First-principles data

| formula | symmetry | theory | result |
|---|---|---|---|
| AsCa<sub>4</sub>OSb | I4mm, no. 107 | r²SCAN | energy above hull 1 meV/atom; cohesive energy 4.28 eV/atom; density 3.64 g/cm³; formation energy with spin-orbit coupling -1.906 eV/atom |
| La<sub>2</sub>NiO<sub>6</sub>Zn | R-3, no. 148 | r²SCAN+U | static dielectric constant 26.1 |
| CeSbSc | I4/mmm, no. 139 | r²SCAN+rVV10 | highest mode slope 6.2 cm-1/GPa; highest mode Gruneisen parameter 1.69; least Gruneisen parameter of modes from 50 cm-1 1.0; bulk modulus 64 GPa |
| Cu<sub>2</sub>Ga<sub>2</sub>S<sub>3</sub>Te | C2, no. 5 | r²SCAN | highest phonon frequency 363 cm-1; highest longitudinal phonon frequency at gamma 363 cm-1; mean phonon frequency 190 cm-1; Debye temperature of the mean phonon frequency 364 K; widest phonon gap 28 cm-1; zero point energy 35.3 meV/atom |